Computed values

PbSe (C2/m) by rVV10 -> shear modulus (VRH average) 13.31 GPa, VRH Young's modulus 34.15 GPa, isotropic Poisson ratio (VRH) 0.283 [expt.: PbSe (Fm-3m): shear modulus 25.3 GPa (300 K, ultrasonic pulse-echo), Poisson's ratio 0.29 (300 K, ultrasonic pulse-echo); PbSe (clausthalite, Fm-3m): Young's modulus 66.9 GPa]
Au3GeSb (P-1), (010) surface, 12.4 Å film by PBEsol+D3(BJ) -> work function φ 4.50 eV
AlRu2Sc3(101) (P4/mmm, No. 123), film 12.3 angstroms in thickness by PBEsol -> specific surface energy 2.15 J m⁻²
Nb7Hf2C6 (P1, No. 1) by PET-OMAD-S (machine-learned potential) -> volume 13.1 Å^3/atom
alpha-molybdenum diboride (P6/mmm, No. 191), Sc incorporated on the Mo sublattice (Sc_{Mo}), 1/8 substitution by r²SCAN+SOC -> density of states within about 0.4 eV of the Fermi energy 0.412 states/eV per atom
Co2RhHf3(100) (Cmmm, No. 65), film 9.0 angstroms in thickness by SG4 -> specific surface energy 1.80 J m⁻²
Ga6Hf10C (P-31m, No. 162) by PBEsol (remark: without LO-TO splitting) -> maximum zone-center phonon frequency (no LO-TO splitting) 537 cm⁻¹
Zn3CdMgTe5(100) (Imm2, No. 44), film 4.4 angstroms in thickness by MS0 (remark: doubtful: it includes the strain energy of another functional's geometry) -> specific surface energy 0.25 J m⁻²
Ti6Co7Al16 (Fm-3m), neutral Co vacancy (site 1 of 2), 29-atom cell by r²SCAN -> mean radial shift ⟨Δr⟩ of the defect's first neighbours (negative if inward) 0.001 Å, largest displacement of a host atom 0.065 Å
RbO2 (rubidium hyperoxide), (100) thin film, approximately 10 Å thick, with Ba on the outermost Rb sites by PBEsol -> density of states within about 0.2 eV of the Fermi energy 1.799 states/eV per atom
Cu2ScYTe4 (P2/m, No. 10), Ti incorporated on the Y sublattice (Ti_{Y}), 1/4 substitution by PBEsol (remark: doubtful: the moment doesn't fit the electron count, so bands are partly filled on this k-mesh) -> net μ_spin per cell 0.896 Bohr magnetons, largest local magnetic moment (spin contribution) 0.765 Bohr magnetons
Ni2Rh2AsP (P4mm, No. 99), Pt incorporated on the Rh sublattice (Pt_{Rh}) (next to 1 P), 1/8 substitution by HSE06 -> density of states within about 0.4 eV of the Fermi energy 0.178 states/eV per atom
ilmenite-type calcium metastannate, Ir incorporated on the Sn sublattice (Ir_{Sn}), 1/8 substitution by r²SCAN+D3(BJ) (remark: doubtful: the run may have ended in a false, metastable or unconverged electronic or spin state) -> largest local magnetic moment (spin contribution) 0.555 Bohr magnetons
CaCuP2 (Cmcm) by PBEsol -> volume 16.9 Å^3/atom
LaZnSi (P63/mmc), (11-20) surface, 8.3 Å film by r²SCAN+rVV10 -> specific surface energy 1.53 J m⁻²
Al3As2Sb (Pm, No. 6), neutral As vacancy (V_{As}) (site 4 of 4), 48-atom cell, chemical potentials of the pure elements by PBEsol (remark: doubtful) -> ΔE_f 3.78 eV
Al6CuNiPt2(010) (Cm, No. 8), film 6.2 angstroms in thickness by r²SCAN+rVV10 -> work function φ 4.73 eV
Al5W2 (P4/mbm, No. 127) by PBEsol -> density of states within about 0.4 eV of the Fermi energy 0.439 states/eV per atom
PdPt2Sr6 (P-31m, No. 162) by HSE06 -> density of states within about 0.2 eV of the Fermi energy 0.416 states/eV per atom
MgI2 (magnesium diiodide) (R-3m, No. 166) by r²SCAN+rVV10 -> m_e* 0.59 m_e
CuAg2Mg(110) (Fm-3m, No. 225), film 8.9 angstroms in thickness by MACE-MPA-0 (machine-learned potential) -> specific surface energy 0.83 J m⁻²
FeNbY2Si2 (P-4m2, No. 115), Ru incorporated on the Fe sublattice (Ru_{Fe}), 1/4 substitution by MS1 -> density of states within about 0.4 eV of the Fermi energy 0.748 states/eV per atom, spin polarization P close to the Fermi level -1.62 %, net μ_spin per cell 5.094 Bohr magnetons, largest local magnetic moment (spin contribution) 2.483 Bohr magnetons
rock salt cerium monoxide(001), film 12.3 angstroms in thickness by r²SCAN -> work function φ 2.36 eV
YFeF6 (Fm-3m), (001) surface, 8.2 Å film by HISS -> VBM depth below vacuum 11.06 eV
InGa3Al4As8 (Pm), neutral As-on-Ga antisite (site 1 of 3), 32-atom cell by r²SCAN -> mean radial shift ⟨Δr⟩ of the defect's first neighbours (negative if inward) 0.124 Å, largest displacement of a host atom 0.163 Å
zircon dysprosium orthovanadate by HSE06 -> largest local magnetic moment (spin contribution) 4.940 Bohr magnetons [expt.: ordered moment 9 μB (for Dy, 1.85 K)]
Al5NAs4(010) (Cm, No. 8), film 5.8 angstroms in thickness by HISS -> electron affinity (EA) 4.59 eV
Nb3Ti4C3N4 (I4mm, No. 107) by optPBE-vdW -> density of states within about 0.4 eV of the Fermi energy 0.413 states/eV per atom
Au9Ti (C2/m, No. 12), neutral Au vacancy (V_{Au}) (site 1 of 5), gold-rich, 30 atoms/cell by HSE06 (remark: doubtful: it includes the strain energy of another functional's geometry) -> ΔE_f 0.54 eV
Y4Ir7Ge6 (Im-3m), neutral Ir interstitial, 34-atom cell by optB88-vdW -> density of states within about 0.4 eV of the Fermi energy 0.379 states/eV per atom
Zn5Au2Ir (C2/m, No. 12), neutral B in an interstitial position (B_{i}), 32-atom cell, chemical potentials of the pure elements by r²SCAN+SOC (remark: doubtful: it includes the strain energy of another functional's geometry) -> ΔE_f 1.25 eV
In2Ir(101) (I4/mcm, No. 140), film 10.7 angstroms in thickness by PBEsol -> specific surface energy 1.05 J m⁻²